First-principles data

Crystal & Space group & Functional & Volume [Å³ per atom] \\
\hline
GdIn$_3$O$_6$ & P$\bar{3}$m1 & r2SCAN meta-GGA & 14.0 \\
Pd$_2$I$_5$Br & Cc & r2SCAN+rVV10 & 31.6 \\